Simulation summary

RbBiSiS₄ (space group P2₁/c, No. 14) was studied in r²SCAN+rVV10 shifted to the HSE06 gap, where its refractive index at 589 nm approximately along c* equals 2.52, its index of refraction along b at a wavelength of 589 nm equals 2.68 and its 589 nm refractive index along an indicatrix axis inclined at 8° to a equals 2.74.